Calculated properties

Within PBEsol, Sc$_{2}$Pt$_{8}$InSb (R3m) (at 3 GPa) is found to have a D(E) averaged from about 0.4 eV below to about 0.4 eV above E$_{F}$ of 0.480 states/eV per atom.
In3Al3N4As2 (P3m1) (+0.75% biaxial strain in the (0001) plane) was studied in PBEsol, where its D(E) averaged from about 0.4 eV below to about 0.4 eV above E$_{F}$ equals 0.069 states/eV per atom, its E$_{strained}$ − E$_{unstrained}$ equals 1.024 meV/atom and its mean in-plane normal stress in the tension-positive convention equals 1.359 GPa.
ZrTi3Si8 (Amm2) was studied in PBEsol, where its D(E) averaged from about 0.4 eV below to about 0.4 eV above E$_{F}$ equals 0.287 states/eV per atom.
Within r²SCAN, NbZrTi2O8 (I-4m2) (remark: doubtful) is found to have a D(E) averaged from about 0.4 eV below to about 0.4 eV above E$_{F}$ of 0.282 states/eV per atom.
TaNbCo$_{4}$ (P-3m1) (+1% biaxial strain in the (0001) plane) was studied in PBE, where its D(E) averaged from about 0.4 eV below to about 0.4 eV above E$_{F}$ equals 1.473 states/eV per atom, its spin polarisation near the Fermi level equals -10.41 %, its largest atomic spin magnetic moment equals 0.994 μB, its E$_{strained}$ − E$_{unstrained}$ equals 2.444 meV/atom and its mean in-plane normal stress in the tension-positive convention equals 3.806 GPa.
Within LDA, Sn2Te3S (Cm) (+3% biaxial strain in the (010) plane) is found to have a D(E) averaged from about 0.4 eV below to about 0.4 eV above E$_{F}$ of 0.421 states/eV per atom.
Within r2SCAN+D3(BJ)-ATM, Sn$_{3}$Ge$_{3}$As$_{8}$ (R-3m) is found to have a D(E) averaged from about 0.4 eV below to about 0.4 eV above E$_{F}$ of 0.512 states/eV per atom.
Within r²SCAN, Co$_{7}$AuIn$_{4}$ (P2/m) is found to have a D(E) averaged from about 0.4 eV below to about 0.4 eV above E$_{F}$ of 0.798 states/eV per atom, a spin polarisation near the Fermi level of -58.30 % and a largest atomic spin magnetic moment of 2.240 μB.